DFT results

Pd + Pb system (two neutral atoms in free space), lowest state found, referenced to the free atoms by scalar-relativistic PBE0 (remark: not checked against measurements; lacks spin-orbit coupling, which matters here) => interaction energy (2 Å apart) 0.953 eV, interaction energy (2.2 Å apart) -1.372 eV, interaction energy (2.4 Å apart) -2.000 eV
SiGe cluster model SiH(GeH3)F-H undergoing Si-H oxidation by H2O2 in water, explicit solvation by 3 extra waters, 1 molar etchant, oxidation in more than one elementary step by ωB97M-V/SMD//B3LYP-D4 (remark: this method missed its lab check) => electronic energy of the reactant complex relative to the separated reactants -30.2 kJ/mol, electronic energy of the first transition state relative to the separated reactants (Si-O forms and H transfer) -5.6 kJ/mol, electronic energy of the intermediate relative to the separated reactants (adduct) -8.5 kJ/mol, electronic energy of the second transition state relative to the separated reactants (H-O forms, Si-H breaks and O-O breaks) 54.4 kJ/mol, electronic energy of the product complex relative to the separated reactants -480.2 kJ/mol
NiSi in Pnma, interstitial Si, in an open site, not as a dumbbell, lowest such form found by PBEsol + dilute-defect thermodynamics (remark: not checked against measurements) => effective (Arrhenius) formation energy at 300 °C (stoichiometric crystal) 3.62 eV, effective (Arrhenius) formation energy at 300 °C (0.2 at.% excess Ni) 4.48 eV, effective (Arrhenius) formation energy at 300 °C (0.2 at.% excess Si) 2.40 eV
MoO2Cl2 adsorbed on hydroxylated bixbyite In2O3(111), with 3.4 bridging OH per nm², coverage 0.56 per nm², intact by r²SCAN+rVV10 (remark: a bond of the surface opens) => shortest bond from adsorbate Cl to surface In 2.70 Å, shortest bond from adsorbate O to surface In 2.18 Å, shortest bond from adsorbate Mo to surface O 1.78 Å, largest change in Mo-Cl bond length on adsorption 0.264 Å, largest change in Mo-O bond length on adsorption 0.089 Å
freestanding WSi2N4 monolayer with one inner N atom replaced by W by rev-vdW-DF2 (remark: such values missed their lab check) => transition level above valence band (+1/0) 0.19 eV, transition level below conduction band (+1/0) 1.89 eV, transition level relative to the vacuum level (+1/0) -5.15 eV, transition level above valence band (0/-1) 1.39 eV, transition level below conduction band (0/-1) 0.69 eV, transition level relative to the vacuum level (0/-1) -3.96 eV
surface step Al(CH3)2* + ScCl3* → Al(CH3)2Cl* + ScCl2* on the Al/Sc-terminated (111) face of Al3Sc by harmonic transition-state theory on RPBE//rev-vdW-DF2 (remark: the saddle is only one stage's, and another may be higher; DFT didn't follow the whole path) => log10 of the forward rate constant in s⁻¹ (200 °C, per site at unit coverages) 0.3, log10 of the forward rate constant in s⁻¹ (300 °C, per site at unit coverages) 2.4, log10 of the forward rate constant in s⁻¹ (400 °C, per site at unit coverages) 3.9, log10 of the backward rate constant in s⁻¹ (300 °C, per site at unit coverages) 8.7
rutile stannic oxide in P42/mnm, tetragonal, Ga(Sn), charge +1, spin 1, about C2v symmetry, nucleus: O with 2 Sn at 2.19 Å and 1 Ga at 2.21 Å, with the most spin, mean of 2 alike by HSE06 => net p spin on the atom (in its PAW sphere) 0.721 electrons
a-Ga-Zn-O (cation ratio Ga:Zn = 1:5), O atom (bonded to 1 Ga and 2 Zn; 3.24 Å from the defect) at an O vacancy (charge 0; the missing O was bonded to 4 Zn; nearest metals Zn at 1.6 Å, Zn at 1.7 Å, Zn at 1.7 Å, Zn at 1.9 Å and Zn at 3.7 Å) by r2SCAN (remark: such values missed their lab check; a learned potential made the glass) => quadrupole coupling C_Q of ¹⁷O 4.05 MHz, field-gradient asymmetry η 0.87
cubic calcium fluoride, As interstitial migration, path: the lowest for long-range travel within one plane, charge -1 by r2SCAN (remark: a rival form or path lies close; not checked against measurements) => migration barrier at a hydrostatic volume change of -1.5% 0.119 eV, migration barrier at -2% biaxial strain in the (001) plane in the most favourable orientation 0.106 eV, migration barrier at -1% strain under uniaxial stress along [110] in the most favourable orientation 0.133 eV
dissociative electron ionisation of an isolated ScF molecule (products: Sc, F⁺, 2 e⁻) by B2GP-PLYP-D3(BJ)//ωB97X-D3(BJ) (remark: not checked against measurements) => thermochemical threshold energy at 0 K 23.49 eV
the reaction Mo(N(CH3)2)4(NH2)* → Mo(N(CH3)2)3(NH2)* + N(CH3)2* on Mo/N-terminated β-Mo2N(001) by harmonic transition-state theory on r²SCAN+rVV10//rev-vdW-DF2 (remark: the same calculation in rev-vdW-DF2 missed its lab check on barriers; may include the slab's own magnetism) => log10 of the forward rate constant in s⁻¹ (200 °C) 10.1, log10 of the forward rate constant in s⁻¹ (300 °C) 10.6, log10 of the forward rate constant in s⁻¹ (400 °C) 10.9, log10 of the backward rate constant in s⁻¹ (300 °C, per site at unit coverages) 4.3
the reaction Al(CH3)2* + RhF6* → Al(CH3)2F* + RhF5* on Rh(111) by RPBE//rev-vdW-DF2 (remark: this method puts whole depositions too far uphill) => reaction energy (each species adsorbed separately) -1.92 eV
bare Ru(0001) surface, reaction Ru(chd)(CO)3 → Ru(chd)(CO)2* + CO* (Ru(chd)(CO)3 = tricarbonyl(1,3-cyclohexadiene)ruthenium) at a full inhibitor layer of bis(dimethylamino)dimethylsilane (bound by SiMe2(NMe2)2 → SiC6H17N2* + ½ H2; 1.9 per nm²), in-plane cell area 1.57 nm² by optB88-vdW//r²SCAN+rVV10 (remark: not checked against measurements; the inhibitors move aside, over an unknown barrier) => reaction energy (from the separated reactants to the adsorbed products) -2.33 eV
hydroxylated bixbyite Y2O3(111), with 3.1 bridging OH per nm² by HSE06 ΔSCF on r²SCAN+rVV10 geometries (remark: its lab check passed, but had no case like this; its calibration, in a metal, may not carry over) => core-level Y 3d5/2 binding energy (interior line, about 4 Å deep, from the vacuum level, calibrated to one measured line) 160.01 eV
amorphous In-Ga-Zn oxide (In:Ga:Zn = 5:1:6), In atom (with a share of the trapped electrons; neighbours O at 2.03, 2.04, 2.21 and 2.26 Å; nearest metal Zn at 3.10 Å; 2.18 Å from the defect) at an O vacancy (charge 0; the missing O was bonded to 4 In; nearest metals In at 1.5 Å, In at 2.1 Å, In at 2.2 Å, In at 2.6 Å and Zn at 3.7 Å) by r2SCAN (remark: not checked against measurements; a learned potential made the glass; with the core hole its sign may differ) => initial-state In 1s binding-energy shift (relative to its element's mean in the defect-free film) 0.46 eV, initial-state In 1s binding-energy shift (relative to the same atom without the defect) 0.39 eV
aqueous Si(CH3)2(OSi(CH3)3)-OSi(CH3)3, before any attack on the bond shown by the dash by ωB97M-V/SMD//B3LYP-D4 => Si-O Wiberg bond order (bond to the leaving group) 0.74, intrinsic atomic orbital charge on the central Si 1.71 e, intrinsic atomic orbital charge on the leaving O -1.00 e, HOMO energy -9.919 eV, LUMO energy (may be a diffuse state) 0.981 eV